Computed values

| Formula | System | Functional | Remark | Result |
|---|---|---|---|---|
| cleavage of B-O in B(OH)F-OSi(OH)3 (cluster model for borosilicate glass) by HF alongside H3PO4, in water | 3 additional explicit solvent waters, etchant standard state 1 mol/L, etchant pieces together from the start, second alternative route, associative | ωB97M-V/C-PCM//B3LYP-D4 | this method missed its lab check | ΔG‡ at 25 °C (maximum rise in G from the reactants or any prior minimum) 47.2 kJ/mol |
| the aqueous oxidation of the Ge-Ge bond of GeH(GeH3)(OH)-GeH3 (a cluster model of germanium) by H2SO5 | 3 further explicit waters, etchant at 1 mol/L, its parts already together, an alternative to the lowest path found, one-step oxidation | LC-ωPBE-D3(BJ)/SMD//B3LYP-D4 | this method missed its lab check; ωB97M-V's barriers for Ge and SiGe are far above those from measured etch rates | ΔG‡ at 25 °C (maximum rise in G from the reactants or any prior minimum) 133.3 kJ/mol |
| oxidation of the Si–Si bond in the silicon cluster model SiH(SiH3)(OH)-SiH3 by ClO⁻ in aqueous solution | +3 explicit H₂O, c(etchant) = 1 mol/L, stepwise oxidation, alternative to the most favorable path found | LC-ωPBE-D3(BJ)/SMD//B3LYP-D4 | this method missed its lab check; only the oxidant's O transfer was searched, and its Cl transfer may be much faster | ΔG‡ at 25 °C (maximum rise in G from the reactants or any prior minimum) 65.2 kJ/mol |
| the aqueous cleavage of the Si-Si bond of SiH(OSiH3)2-SiH3 (a cluster model of silicon's native oxide) by HF with H3O⁺ | 3 further explicit waters, etchant at 1 mol/L, its parts already together, associative path | ωB97M-V/SMD//B3LYP-D4 | this method missed its lab check | ΔG‡ at 25 °C (maximum rise in G from the reactants or any prior minimum) 116.1 kJ/mol; log10 of the Eyring rate constant per bond (s⁻¹) at 25 °C and 1 M preassociated etchant -7.5 |
| Al-O bond breaking by H3PO4(aq) in Al2O3 modeled as an AlCl2(H2O)-OAl(OH)2(H2O) cluster | 3 extra explicit H2O, [etchant] = 1 M, incoming ligand coordinates to the metal first | PBE0-D3(BJ)/SMD//B3LYP-D4 | this method missed its lab check; the metal has fewer neighbors than in many solids, so may react far more easily than its film; the metal may hold too few waters; ωB97M-V's barriers on metals are below measured ones; forms with a further bridge, which can be much lower, were left out | ΔG‡ at 25 °C (maximum rise in G from the reactants or any prior minimum) 36.0 kJ/mol; log10 of the pseudo-first-order Eyring rate constant per bond in s⁻¹ at 25 °C and 1 mol/L etchant 6.5 |
| aqueous oxidation of the Si-Sb bond of SiF3-SbH2 (a cluster model of antimony-doped silicon) by HO2⁻ | stepwise oxidative pathway, 1 M etchant, 3 added explicit waters | r2SCAN-D4/SMD//B3LYP-D4 | this method missed its lab check | ΔG‡ at 25 °C (maximum rise in G from the reactants or any prior minimum) 18.9 kJ/mol; log10 of the pseudo-first-order Eyring rate constant per bond in s⁻¹ at 25 °C and 1 mol/L etchant 9.5 |
| Zr-O bond breaking by HF(aq) in ZrO2 modeled as a Zr(OH)3-OZr(OH)3 cluster | 2 extra explicit H2O, [etchant] = 1 M, incoming ligand coordinates to the metal first | PBE0-D3(BJ)/SMD//B3LYP-D4 | this method missed its lab check; the metal has fewer neighbors than in many solids, so may react far more easily than its film; the metal may hold too few waters; ωB97M-V's barriers on metals are below measured ones; forms with a further bridge, which can be much lower, were left out | ΔG‡ at 25 °C (maximum rise in G from the reactants or any prior minimum) 49.0 kJ/mol; log10 of the pseudo-first-order Eyring rate constant per bond in s⁻¹ at 25 °C and 1 mol/L etchant 4.2 |
| the aqueous cleavage of the Si-Br bond of Si(SiH3)3-Br (a cluster model of silicon after a halogen's etch) by F⁻ | 1 further explicit water, etchant at 1 mol/L, associative path | PBE0-D3(BJ)/SMD//B3LYP-D4 | this method missed its lab check; rough, as its top isn't a saddle; with so few waters the barrier may be far off | ΔG‡ at 25 °C (maximum rise in G from the reactants or any prior minimum) 28.8 kJ/mol; log10 of the pseudo-first-order Eyring rate constant per bond in s⁻¹ at 25 °C and 1 mol/L etchant 7.7 |
| the aqueous oxidation of the Si-Ge bond of SiH2(GeH3)-GeH3 (a cluster model of SiGe) by HOCl | 3 further explicit waters, etchant at 1 mol/L, one-step oxidation | ωB97M-V/C-PCM//B3LYP-D4 | this method missed its lab check; only the oxidant's O transfer was searched, and its Cl transfer may be much faster; ωB97M-V's barriers for Ge and SiGe are far above those from measured etch rates | ΔG‡ at 25 °C (maximum rise in G from the reactants or any prior minimum) 121.2 kJ/mol; log10 of the pseudo-first-order Eyring rate constant per bond in s⁻¹ at 25 °C and 1 mol/L etchant -8.4 |
| Si-Si bond oxidation of SiH(OSiH3)(SiH3)-SiH3 (cluster model of silicon's native oxide) by H2O2 with NH3 in aqueous solution | 3 extra explicit H2O, preassociated etchant at 1 mol/L, multistep oxidation | LC-ωPBE-D3(BJ)/SMD//B3LYP-D4 | this method missed its lab check | ΔG‡ at 25 °C (maximum rise in G from the reactants or any prior minimum) 68.9 kJ/mol; log10 of the Eyring rate constant per bond (s⁻¹) at 25 °C and 1 M preassociated etchant 0.7 |
| the aqueous cleavage of the Si-H bond of Si(SiH3)F2-H (a cluster model of silicon) by OH⁻ with N(CH3)4⁺ | 3 further explicit waters, etchant at 1 mol/L, its parts already together, an alternative to the lowest path found, associative path | ωB97M-V/C-PCM//B3LYP-D4 | this method missed its lab check; rough, as a constrained structure stands in for a saddle | ΔG‡ at 25 °C (maximum rise in G from the reactants or any prior minimum) 75.7 kJ/mol |
| F⁻-induced Ge-Ge bond breaking in GeH2(GeH3)-GeH3 (a germanium cluster model) in water | with 4 extra water molecules treated explicitly, 1 mol L⁻¹ etchant, direct pathway involving no adduct | ωB97M-V/C-PCM//B3LYP-D4 | this method missed its lab check; ωB97M-V's barriers for Ge and SiGe are far above those from measured etch rates | ΔG‡ at 25 °C (maximum rise in G from the reactants or any prior minimum) 144.6 kJ/mol; log10 of the pseudo-first-order Eyring rate constant per bond in s⁻¹ at 25 °C and 1 mol/L etchant -12.5 |
| aqueous-phase reaction of OH⁻ with Si(SiH3)F2-SiH3 (Si cluster model) that breaks the Si-Si bond | 2 additional explicit H₂O, etchant at 1 mol L⁻¹, alternative pathway (associative) rather than the lowest found | ωB97M-V/SMD//B3LYP-D4 | this method missed its lab check; rough, as a constrained structure stands in for a saddle | ΔG‡ at 25 °C (maximum rise in G from the reactants or any prior minimum) 41.0 kJ/mol |
| In-As bond breaking by HF(aq) in InAs modeled as an In(OH)2(H2O)-AsH2 cluster | no further explicit waters, etchant at 1 mol/L, a second alternative to the lowest path found, a path on which the metal first binds the new group | LC-ωPBE-D3(BJ)/SMD//B3LYP-D4 | this method missed its lab check; the metal has fewer neighbors than in many solids, so may react far more easily than its film; the metal may hold too few waters; ωB97M-V's barriers on metals are below measured ones | ΔG‡ at 25 °C (maximum rise in G from the reactants or any prior minimum) 115.0 kJ/mol |
| aqueous-phase rupture of the Si–O linkage by H2O, facilitated by H3PO4, in aluminum silicate modeled as the cluster Si(OH)3-OAl(OH)2(H2O) | microsolvated by 3 extra waters, 1 mol/L etchant, associative route | PBE0-D3(BJ)/SMD//B3LYP-D4 | this method missed its lab check; the metal has fewer neighbors than in many solids, so may react far more easily than its film; the metal may hold too few waters; forms with a further bridge, which can be much lower, were left out | ΔG‡ at 25 °C (maximum rise in G from the reactants or any prior minimum) 70.6 kJ/mol; log10 of the pseudo-first-order Eyring rate constant per bond in s⁻¹ at 25 °C and 1 mol/L etchant 0.4 |
| H3O⁺-assisted cleavage of the Ge–Si bond by HF in water for the Ge(OH)3-SiH3 cluster model of SiGe | reactants plus 3 explicit H2O, preformed etchant complex conc. 1 M, associative mechanism, alt. to lowest path found | LC-ωPBE-D3(BJ)/SMD//B3LYP-D4 | this method missed its lab check; ωB97M-V's barriers for Ge and SiGe are far above those from measured etch rates | ΔG‡ at 25 °C (maximum rise in G from the reactants or any prior minimum) 212.5 kJ/mol |